Computed values

MgZn2P2 in P-3m1, (11-20) surface, 3.9 Å film; r2SCAN meta-GGA; ionisation energy 5.2 eV